Formula & Space group & Case & Functional & Remark & Result \\
\hline
rhombohedral CoNiTe$_{2}$ & No. 166 & - & DFT-PBEsol & - & mass density 8.850 g/cc; mean nearest-neighbour distance 2.583 Å; unit cell dimension a 3.652 Å; cell length c 18.17 Å; mean Co-site bond distance (CN = 6) 2.570 Å \\
hexagonal Mg$_{3}$Sn & No. 194 & - & PET-OMat-S (machine-learned potential) & without LO-TO splitting & highest Γ-point phonon frequency 240 1/cm \\
W3MoO12 & P4 & -3% uniaxial strain along [001], other dimensions held & DFT-PBE & doubtful & orientationally averaged effective hole mass (harmonic average) 3.958 mₑ \\
monoclinic Sc$_{3}$CoBC$_{3}$ & No. 8 & - & revTPSS & - & density of electronic states g(E) within roughly 0.2 eV on either side of the Fermi level 0.434 states/eV per atom \\
LiLa4AuO8 & Cmmm & +1.5% uniaxial strain along [001] & DFT-PBEsol & - & largest Au–ligand distance in the first coordination shell 2.013 Å; average lateral strain -0.323 % \\
orthorhombic Hf$_{2}$ZrTiO$_{8}$ & No. 21 & +0.5% biaxial strain parallel to (001) & DFT-PBEsol & - & energy difference ΔE with respect to the unstrained lattice 0.321 meV/atom; mean in-plane stress σ$_{∥}$ (positive = tensile) 0.916 GPa \\
trigonal InGa$_{3}$Se$_{3}$S & No. 156 & - & DFT (LDA) & - & orientationally averaged effective hole mass (harmonic average) 0.174 mₑ \\
LaAlH6 & R-3m & +1% biaxial strain in the (0001) plane, other dimensions held & MACE-MPA-0+D3(BJ) (machine-learned potential) & - & energy difference ΔE with respect to the unstrained lattice 0.944 meV/atom; mean in-plane stress σ$_{∥}$ (positive = tensile) 1.553 GPa \\